Compound & Symmetry & Case & Functional & Remark & Isotropic ¹⁷⁷Hf hyperfine coupling a [MHz] & Axial ¹⁷⁷Hf hyperfine coupling b (A∥ = a + 2b) [MHz] \\
\hline
monoclinic hafnium oxide & P2$_1$/c, monoclinic & F–F complex (F$_{\mathrm{O}}$–F$_{\mathrm{O}}$), charge -1, spin 1/2, on the O site with 3 Hf at a mean 2.08 Å and the O site with 3 Hf at a mean 2.08 Å, about C1 symmetry, nucleus: Hf with 6 O at 2.03 to 2.39 Å and 1 F at 2.33 Å, 3.56 Å from the atom with the most spin & r2SCAN on HSE06 geometries & hardly checked against measurements for such a metal; the orbital term is left out, and may be large; the isotropic part lacks core polarization & -36.5 & -1.37 \\